Calculated properties

| Crystal | Symmetry | Functional | Result |
|---|---|---|---|
| Cs2Cu2MnCl6 | C2/m | r2SCAN+U+rVV10 | electron effective mass m_e* at 4° from a 0.35 mₑ; m_e* along b 0.36 mₑ; m_e* at 4° from the ab-plane normal 0.45 mₑ |
| Ba(SCN)Cl | P2_1/m | DFT-r2SCAN | conduction-band effective mass 1.40 mₑ |
| YZr5Zn6 | Immm | DFT-r2SCAN | reflectance at 450 nm 52 %; reflectance at 550 nm 54 %; reflectance at 633 nm 55 %; reflectance at 650 nm 55 % |
| PtCu5 | C2/m | DFT-r2SCAN | E_f -0.1 eV/atom |
| C14H10O10 | P-1 | r2SCAN+rVV10 | conduction-band effective mass 2.50 mₑ |
| CsHgTaCl6 | P312 | r2SCAN+rVV10 shifted to the HSE06 gap | calculated absorption onset energy minus bandgap 0.04 eV; lowest photon energy with direct absorption coefficient α_dir ≥ 10 μm⁻¹ 2.24 eV; absorption coefficient at 589 nm from direct transitions 0.00 per μm; theoretical maximum power conversion efficiency of a 0.5 μm thick solar cell from direct absorption 11.2 % |
| Ir3Bi2S2 | C2/m | DFT-r2SCAN | iridium 5d density of states at the Fermi energy per eV per iridium atom 0.42; bismuth 6s density of states at the Fermi energy per eV per bismuth atom 0.014; bismuth 6p density of states at the Fermi energy per eV per bismuth atom 0.27; sulfur 3p density of states at the Fermi energy per eV per sulfur atom 0.16 |
| CuGa4AlTe8 | P-42m | r2SCAN+rVV10 | conduction-band effective mass parallel to the ab plane 0.40 mₑ; effective mass of electrons along the crystallographic c axis 0.26 mₑ |
| CsGa3S5 | P2_1/c | r2SCAN+rVV10 | volume 26 Å^3/atom |
| NiSn4 | Ccce | DFT-r2SCAN | Ni 3d electron count per atom (filled states) 8.9; normalized first moment of the occupied Ni 3d projected density of states about E_F -2.20 eV; Sn 5s electron count per atom (filled states) 1.6; normalized first moment of the occupied Sn 5s projected density of states about E_F -7.03 eV; Sn 5p electron count per atom (filled states) 2.5; normalized first moment of the occupied Sn 5p projected density of states about E_F -3.57 eV |
| NbNiAs | Pnma | DFT-r2SCAN | Nb 4d electron count per atom (filled states) 4.4; normalized first moment of the occupied Nb 4d projected density of states about E_F -3.05 eV; Ni 3d electron count per atom (filled states) 8.9; normalized first moment of the occupied Ni 3d projected density of states about E_F -2.55 eV; As 4s electron count per atom (filled states) 1.5; normalized first moment of the occupied As 4s projected density of states about E_F -13.10 eV |
| Ca3Be6(B3O10)(BO3)2F | P6_3/m | r2SCAN shifted to the HSE06 gap | lowest photon energy with direct absorption coefficient α_dir ≥ 1 μm⁻¹ 8.31 eV; calculated absorption onset energy minus bandgap 0.58 eV; lowest photon energy with direct absorption coefficient α_dir ≥ 10 μm⁻¹ 8.83 eV; absorption coefficient at 589 nm from direct transitions 0.00 per μm; theoretical maximum power conversion efficiency of a 0.5 μm thick solar cell from direct absorption 0.0 % |
| KLaMnTe3 | Cmcm | r2SCAN+rVV10 | electric field gradient V_zz at K -0.50 ×10²¹ V/m²; η of the EFG at K 0.09; magnitude of e²qQ/h at the K site 0.725 MHz; max. NQR freq. (K) 0.363 MHz; electric field gradient V_zz at La 5.50 ×10²¹ V/m²; η of the EFG at La 0.10 |
| Tb3Si2S8I | C2/c | DFT-r2SCAN | avg. Bader charge (Tb) 2.00 e; avg. Bader charge (Si) 2.73 e; avg. Bader charge (S) -1.36 e; avg. Bader charge (I) -0.59 e |
| Li2USe3 | C2/m | DFT-r2SCAN | N(E_F) including spin-orbit coupling 0.16 per eV per atom |
| InWO4Cl | C2/m | DFT-r2SCAN | E_f -2.0 eV/atom |
| CsGeNbS5 | P-1 | r2SCAN+rVV10 shifted to the HSE06 gap | calculated absorption onset energy minus bandgap 0.00 eV; lowest photon energy with direct absorption coefficient α_dir ≥ 10 μm⁻¹ 1.83 eV; absorption coefficient at 589 nm from direct transitions 11 per μm; theoretical maximum power conversion efficiency of a 0.5 μm thick solar cell from direct absorption 29.7 % |
| In4GaBr5 | I4/m | DFT-HSE06 | calculated band gap 1.9 eV |
| K2Co3AcF12 | R-3 | r2SCAN+U | volume 15 Å^3/atom |
| ordered PdIn0.5Al0.5 | P4/mmm | DFT-r2SCAN | reflection dip wavelength λ_dip 580 nm; minimum reflectance of the dip 41 % |
| Y4Ni2Pd | I-42d | DFT-r2SCAN | volume 23 Å^3/atom |
| Pd2RhSi | Fmmm | DFT-r2SCAN | density of states at the Fermi level 0.59 per eV per atom |
| C11H16O8 | P2_1 | r2SCAN+rVV10 | m*_DOS (electrons) 9.7 mₑ; N_C (300 K) 7.6e+20 per cm³; energy separation between the two lowest conduction bands 0.00 eV; effective hole mass 6.8 mₑ; density of states effective mass of holes 5.1 mₑ; effective density of states in the valence band at room temperature 2.9e+20 per cm³ |
| LaRhBi | Pnma | DFT-r2SCAN | resistivity–mean free path product along the worst axis 21.7 ×10⁻¹⁶ Ω m² |
| TiV2Ir5 | Pbam | DFT-r2SCAN | Ti 3d electron count per atom (filled states) 2.8; normalized first moment of the occupied Ti 3d projected density of states about E_F -2.53 eV; V 3d electron count per atom (filled states) 3.8; normalized first moment of the occupied V 3d projected density of states about E_F -2.51 eV; Ir 5d electron count per atom (filled states) 7.9; normalized first moment of the occupied Ir 5d projected density of states about E_F -3.69 eV |
| Li3CuNb4O12 | P1 | DFT-r2SCAN | m*_DOS (electrons) 5.4 mₑ; N_C (300 K) 3.2e+20 per cm³; energy separation between the two lowest conduction bands 0.01 eV; effective hole mass 9.0 mₑ; density of states effective mass of holes 16 mₑ; effective density of states in the valence band at room temperature 1.7e+21 per cm³ |
| Ba2CaCeGd2Cu2Ti2O14 | P4mm | r2SCAN+U | magnetization M 0.0 μB per atom |
| Sc2Bi | I4/mmm | DFT-r2SCAN | volume-specific absorption cross-section σ_abs/V of a small sphere in H₂O (400–700 nm) 11 μm²/μm³; volume-specific absorption cross-section σ_abs/V of a small sphere in H₂O (700–1350 nm) 7.9 μm²/μm³ |
| V12Co | R-3m | DFT-r2SCAN | avg. Bader vol. (V) 13.2 Å³; avg. Bader vol. (Co) 16.1 Å³ |
| Pt3Cu5 | C2/m | DFT-r2SCAN | plasma frequency 5.77 eV; root-mean-square Fermi velocity 6.00 ×10⁵ m/s; product of electrical resistivity ρ and carrier mean free path λ 9.87 ×10⁻¹⁶ Ω m²; minimum plasma frequency 5.72 eV; maximum plasma frequency 5.80 eV; electrical resistivity times electron mean free path (ρ·λ) for transport along the best axis 9.17 ×10⁻¹⁶ Ω m² |
| CaYAgTe3 | P2_1/m | r2SCAN+rVV10 | calculated band gap 0.8 eV |
| LiAgCaBr4 | Imma | r2SCAN+rVV10 shifted to the HSE06 gap | refractive index at 589 nm for light polarized along a 1.86; refractive index n_b at 589 nm 1.91; refractive index at 589 nm for light polarized along c 1.88 |